Crystal  Symmetry  System  Method  Result
Zr₄AlAs  P4/mcc, tetragonal  neutral vacant arsenic site (Vac_As), 24-atom cell  hybrid DFT (HSE06)  density of states N(E) averaged over approximately EF ± 0.4 eV 0.601 states/eV per atom
ZrRh₅Si  P4/mmm, tetragonal  palladium-for-rhodium substitution (Pd_Rh) (11-fold site), 1 in 20  DFT (PBEsol)  density of states N(E) averaged over approximately EF ± 0.4 eV 0.855 states/eV per atom
BaMgZnGa₂  I4̄m2, tetragonal  -  DFT (PBEsol)  density of states N(E) averaged over approximately EF ± 0.4 eV 0.490 states/eV per atom; isotropic shear modulus μ (Hill approximation) 31.74 GPa; Hill-averaged Young's modulus 77.83 GPa; elastic stiffness coefficient c11 90.41 GPa; elastic stiffness coefficient c12 19.15 GPa; elastic stiffness coefficient c13 32.31 GPa
SrHfCu₄Al₂  P6̄m2, hexagonal  cobalt-for-copper substitution (Co_Cu) (7-fold site), 1 in 16  DFT (r2SCAN)  density of states N(E) averaged over approximately EF ± 0.4 eV 0.508 states/eV per atom